Simulation summary

Task: estimate the r2SCAN on HSE06 geometries result for an oxygen-site vacancy complexed with an aluminum substitutional on hafnium (VO–AlHf) in hafnium zirconate (space group Pc) (polar orthorhombic phase, Hf and Zr in alternate (001) planes, charge 0, spin 1/2, on the O site with 2 Hf and 2 Zr at a mean 2.19 Å, about C1 symmetry, nucleus: Zr with 6 O at 2.04 to 2.28 Å, 3.45 Å from the atom with the most spin).
Answer: spin-up minus spin-down electron count in the atom's Voronoi cell 0.155 electrons

Q: What does HSE06 ΔSCF on r2SCAN+rVV10 geometries give for a Cl atom (in Cl3Hf; bonded to Hf, and to Zr of the surface; accepting an H bond from O) of the adsorbed product of the step O-H* + HfCl4 → O-HfCl3* + HCl on hydroxylated monoclinic ZrO₂(001) surface (7.5 bridging OH/nm²) (0.93 nm⁻² coverage) (remark: its lab check passed, but had no case like this; the product may have lower forms)?
A: The Cl 2p3/2 XPS binding energy referred to the vacuum level of the surface before adsorption and calibrated to a single measured peak is 204.05 eV.

Q: What does r2SCAN+rVV10 give for layered hexagonal GaN doped with 33.3 cat% Y, held flat (wz (0001) in-plane lattice, ε∥ = 0%, 1 SQS, Ga₃₂Y₁₆N₄₈) (remark: not checked against measurements)?
A: The unit-cell parameter a is 3.398 angstrom and the lattice constant c is 5.181 angstrom.

Task: estimate the r2SCAN+rVV10 result for the reaction Si-C + HBr → Si-Br + H-C of one molecule with one Si-C bond in SiBCN (amorphous, 8 at% H, model formula Si₂₈B₂₄N₅₄C₈H₁₀) (at the transition state for a single 1.93 Å bond selected for its low TS energy, attacked Si coordinated by 3 N and 1 C, leaving C by 2 B and 2 Si at 95°, 112° and 129° to that bond) (remark: the glass is a bond-switching model).
Answer: imaginary-mode wavenumber with the rest of the host held rigid 376 cm-1, Si(attacked)–C(leaving) distance 1.99 angstrom, d(Si–Br) between the attacked atom and the Br from the molecule 3.03 angstrom, interatomic distance between the reacting molecule's Br and the migrating H 1.64 angstrom and C(leaving)–H(transferred) distance 1.57 angstrom

Q: What does r2SCAN-D4//ωB97X-D3(BJ) give for gaseous CoCl(NH2) (name: amidochlorocobalt) (remark: not checked against measurements)?
A: The vertical detachment energy (VDE) of the anion is 1.94 eV.

Q: What does transition-state theory on optB88-vdW//r2SCAN+rVV10 give for tetraisopropoxohafnium adsorbed on β-Si₃N₄(0001) slab carrying 6.0 OH and 6.0 NH surface groups per nm² (cell footprint 1.50 nm², gas pressure set to 10 Pa) (remark: not checked against measurements; the slab has a lower form)?
A: The log10 θeq of the intact molecule at 250 °C, neglecting reactions is -0.6.

Task: estimate the HSE result for beta-AgLi (space group Pm-3m) (r2SCAN-optimized geometry).
Answer: ballistic conductance per unit area across the (001) plane 0.780 ×10¹⁵ S/m², ballistic conductance per unit area across the (110) plane 0.754 ×10¹⁵ S/m² and ballistic conductance per unit area across the (111) plane 0.813 ×10¹⁵ S/m²

Task: estimate the PBE0-D3(BJ)//ωB97X-D3(BJ) result for dissociative electron attachment to gas-phase MoO₂Cl₂(AsH₃) yielding Cl⁻ and MoO₂Cl(AsH₃) (remark: not checked against measurements).
Answer: thermodynamic threshold (T = 0 K) -0.14 eV

Q: What does rev-vdW-DF2 give for the reaction CH3CH(CH3)N* → CH3C(CH3)N* + H* on Al/Ni-terminated NiAl(110)?
A: The TS C···H distance (bond cleavage) is 1.63 angstrom, the imaginary frequency of the transition state (magnitude, rigid slab) is 780 cm-1, the net Bader charge of the adsorbate at the transition state is -1.33 e and the zero-point energy correction to the forward activation energy is -0.17 eV.

Q: What does rev-vdW-DF2//r2SCAN+rVV10 give for the reaction [C2H3O2]* + HfCp(NMe2)3 → NMe2* + [C2H3O2]Hf(C5H5)(NMe2)2 (HfCp(NMe2)3 = (cyclopentadienyl)tris(dimethylamido)hafnium) at a full inhibitor layer of acetic acid (bound by AcOH + OH* → C2H3O2* + H2O; 3.4 per nm²), less one molecule per cell, on amorphous SiO2 with 4.1 OH per nm² (1.45 nm² cell) (remark: not checked against measurements; one patch of a glass that a learned potential made; the slab has a lower form)?
A: The energy of the adsorbed products relative to the separated reactants is -0.82 eV.

Task: estimate the scalar-relativistic r2SCAN result for an isolated pair of neutral Sr and Te atoms (lowest electronic state found, classical scattering by the repulsive part of the potential, by centre-of-mass energy) (remark: not checked against measurements).
Answer: momentum-transfer cross section at 100 eV 5.72 Å², momentum-transfer cross section at 300 eV 3.46 Å², momentum-transfer cross section at 1000 eV 1.87 Å² and momentum-transfer cross section at 3000 eV 0.988 Å²

Q: What does PBE0-D3(BJ)//ωB97X-D3(BJ) give for the gas-phase dissociation n-C3F7OCH3 → C2F5 + CH3OCF2 (parent molecule: heptafluoropropyl methyl ether) (remark: not checked against measurements)?
A: The BDE at 0 K is 3.64 eV.

Task: estimate the r²SCAN result for wurtzite-type Al₀.₈₃Sc₀.₁₇N with charge-balanced vacancy concentrations of 2.08% on the cation sublattice and 2.08% on the N sublattice (cell relaxed to zero stress, single Al₃₉Sc₈N₄₇ SQS, all units switched together via the layered hexagonal phase).
Answer: spontaneous polarisation along c, taken as half the switched charge 115.3 μC cm⁻²

Task: estimate the r²SCAN result for an O atom (bonded to 2 Ga and 2 Zn; 3.25 Å from the defect) at an O vacancy holding two H (charge +2; as one H on metal and a hydroxyl; the missing O was bonded to 1 In, 1 Ga and 2 Zn; nearest metals Ga at 1.9 Å, Zn at 2.0 Å, Zn at 2.2 Å, In at 3.1 Å and Ga at 3.5 Å) in amorphous In-Ga-Zn oxide (In:Ga:Zn = 1:3:6) (remark: such values missed their lab check; a learned potential made the glass).
Answer: oxygen-17 quadrupolar coupling C_Q 2.74 MHz and EFG asymmetry parameter η 0.30

Q: What does HSE give for a peroxide defect (q = +2) formed by hole self-trapping in amorphous In-Ga oxide with In:Ga = 1:1 (within a few Å of an O site at EV, initially d(O–Ga) = 1.87 Å and d(O–In) = 2.04, 2.23 Å) (remark: a learned potential made the glass; not checked against measurements, and a related check on crystals missed; a single hole may be bound too weakly; one site in one model; a lower form of another sort isn't counted)?
A: The effective correlation energy U_eff is -0.77 eV.

Task: estimate the transition-state theory on r2SCAN+rVV10 (no better than guessing on published processes) result for the initial uptake of tricarbonyl(2,3-dimethylbutadiene)ruthenium after the inhibitor 3-hexyne (100 Pa; a layer with a one-molecule gap in each cell wherever it stays) on clean Ru(0001) vs. SiOCH modelled as methylated a-SiO₂ with 2.8 Si-CH₃/nm² and 1.4 OH/nm² (precursor pressure of 10 Pa) (remark: this method missed its lab check on sticking probabilities; first steps on ideal surfaces, not a film's selectivity; one patch of a glass that a learned potential made; the limits are for a further step that takes 1 s or no time; the slab may have a lower form; this approach missed its lab check on selectivity; uptake on Ru(0001) is rough; uptake on SiOCH may be too low).
Answer: log10 uptake-rate ratio, Ru(0001) over SiOCH, at 250 °C (lower bound) -2.1, log10 uptake-rate ratio, Ru(0001) over SiOCH, at 350 °C (lower bound) -1.8, orders of magnitude by which uptake on Ru(0001) is faster than on SiOCH at 250 °C, upper limit -0.4 and orders of magnitude by which uptake on Ru(0001) is faster than on SiOCH at 350 °C, upper limit 0.9

Q: What does HSE give for Ni-doped monoclinic ZrO₂ (P21/c) with Ni on 9.38% of cation sites and charge-compensating vacancies on 4.69% of O sites (unstressed, disorder represented by a single Zr₂₉Ni₃O₆₁ quasirandom cell) (remark: not checked against measurements)?
A: The shortest pseudocubic lattice parameter is 5.155 angstrom, the intermediate pseudocubic lattice constant is 5.164 angstrom and the maximum pseudocubic lattice parameter is 5.310 angstrom.

Q: What does optB88-vdW//rev-vdW-DF2 give for bond scission in CCHCO* to give CHC* and CO* on Ir(111) with a pre-existing CH₃C adlayer of density 4.8 nm⁻² (periodic surface cell of 1.03 square nanometres) (remark: not checked against measurements)?
A: The surface reaction energy ΔE, each adsorbate in its own cell is -0.02 eV.

Task: estimate the ωB97M-V//PBE0-D3(BJ) result for the gas-phase reaction LaCl2(NH2) → LaCl2 + NH2 (remark: not checked against measurements).
Answer: reaction enthalpy for bond cleavage at 298 K 426.3 kJ mol⁻¹, ΔGr at 298 K and 1 bar 383 kJ mol⁻¹, ΔGr at 500 K and 1 bar 353 kJ mol⁻¹ and ΔGr at 700 K and 1 bar 323 kJ mol⁻¹

Q: What does r2SCAN on r2SCAN+rVV10 geometries give for a free-standing (-101) film of 8 cation layers cut from monoclinic (P21/c) HfO2 (2×1 cell, bare) (remark: not checked against measurements)?
A: The surface energy σ (mean of both faces) is 1.62 J/m^2, the ΔE vs. bulk monoclinic (P21/c) is 437.3 meV per cation and the absolute vacuum-level difference between the two surfaces is 0.00 eV.

Q: What does r²SCAN give for Al₀.₇₅Sc₀.₂₅N:P (wurtzite, 8.33% of anion sites substituted) (unstressed, disorder represented by a single Al₃₆Sc₁₂P₄N₄₄ quasirandom cell) (remark: not checked against measurements)?
A: The unit-cell parameter a is 3.294 angstrom and the lattice constant c is 5.050 angstrom.

Task: estimate the optB88-vdW//r2SCAN+rVV10 result for the reaction RuO4 → RuO4* (between the inhibitors) at a full inhibitor layer of 1,2,4-triazole (bound by triazole → C2H2N3* + ½ H2; 5.4 per nm²) on clean (111) surface of copper (1.48 nm² periodic slab model) (remark: not checked against measurements; a structure isn't fully relaxed; the inhibitors move aside, over an unknown barrier).
Answer: energy of the adsorbed products relative to the separated reactants -1.35 eV

Task: estimate the harmonic transition-state theory on r2SCAN+rVV10//rev-vdW-DF2 result for the reaction star-C4* → CCC* + C* on Si-terminated MnP-type RhSi(011) (axes b < a < c) (star-C4: three bare carbon atoms around a fourth) (remark: the same calculation in rev-vdW-DF2 missed its lab check on barriers).
Answer: base-10 logarithm of the forward reaction rate constant in s⁻¹ at 200 °C 2.7, base-10 logarithm of the forward reaction rate constant in s⁻¹ at 300 °C 4.6, base-10 logarithm of the forward reaction rate constant in s⁻¹ at 400 °C 5.9 and log₁₀(k_−1/s⁻¹), reverse step, per site with θ = 1 for each reacting adsorbate, T = 300 °C -0.2

Task: estimate the PBEsol (partly with r2SCAN force constants) + T-matrix and Boltzmann transport result for interstitial chlorine (Clᵢ) in c-elemental silicon (charge state +1, free-carrier scattering neglected) (remark: the same calculation in r2SCAN missed its lab check on dopants that give free carriers; from a small supercell, whose images affect the defect strongly; rough, as an atom is too loosely held to be harmonic).
Answer: kL (300 K, defect conc. 1e17 cm⁻³) 131 W/m·K, kL (300 K, defect conc. 1e18 cm⁻³) 128 W/m·K, κL at 300 K with 1 × 10¹⁹ defects/cm³ 117 W/m·K, kph (300 K, defect conc. 1e20 cm⁻³) 77.8 W/m·K and kL (300 K, defect conc. 1e21 cm⁻³) 35.2 W/m·K